Computed values

r²SCAN predicts that the triclinic Ag<sub>8</sub>Cu(001) surface (space group P-1) (6.1 Å film) has a density of states within about 0.2 eV of the Fermi level of 0.306 states/eV per atom.
r²SCAN gives the tetragonal Nb<sub>6</sub>WRh(100) surface (space group I4/mmm) (4.6 Å film) a density of states within about 0.2 eV of the Fermi level of 1.201 states/eV per atom.
HSE gives the (010) surface of Ti5Nb (space group Amm2) (4.9 Å film) a density of states within about 0.2 eV of the Fermi level of 1.093 states/eV per atom.
r²SCAN predicts that the tetragonal LaPtRhGe<sub>2</sub>(100) surface (space group P4/nmm) (4.3 Å film) (remark: doubtful) has a density of states within about 0.2 eV of the Fermi level of 0.702 states/eV per atom.
r²SCAN gives the tetragonal TaNb<sub>2</sub>C<sub>3</sub>(100) surface (space group P4/nmm) (7.9 Å film) (remark: doubtful) a density of states within about 0.2 eV of the Fermi level of 0.382 states/eV per atom.
r²SCAN gives trigonal RhNi<sub>2</sub>Te<sub>6</sub> (space group P-31m) a density of states within about 0.2 eV of the Fermi level of 0.378 states/eV per atom.
HISS gives the (110) surface of TaRu5Si4 (space group P4/mmm) (4.1 Å film) a density of states within about 0.2 eV of the Fermi level of 0.492 states/eV per atom.
HSE predicts that the trigonal WTi<sub>2</sub>O<sub>6</sub>(10-10) surface (space group P-31m) (12.9 Å film) has a density of states within about 0.2 eV of the Fermi level of 0.102 states/eV per atom, a spin polarisation near the Fermi level of 99.65 % and a largest spin moment on one atom of 0.692 μB.
HSE predicts that the tetragonal LaAuAgGe<sub>2</sub>(100) surface (space group I-4m2) (6.5 Å film) has a density of states within about 0.2 eV of the Fermi level of 0.358 states/eV per atom.
r²SCAN gives the cubic MgAg<sub>2</sub>Cu(110) surface (space group Fm-3m) (8.9 Å film) a density of states within about 0.2 eV of the Fermi level of 0.383 states/eV per atom.
HSE predicts that the monoclinic Ni<sub>7</sub>Zn<sub>3</sub>(010) surface (space group C2/m) (3.6 Å film) (remark: doubtful: the cells may be in different spin or electronic states, so their differences needn't come from the stated change) has a density of states within about 0.2 eV of the Fermi level of 0.169 states/eV per atom, a spin polarisation near the Fermi level of 29.11 % and a largest spin moment on one atom of 1.015 μB.
GGA-PBEsol predicts that tetragonal Mg<sub>5</sub>Hf<sub>3</sub> (space group P4/mmm) has a density of states within about 0.2 eV of the Fermi level of 0.653 states/eV per atom.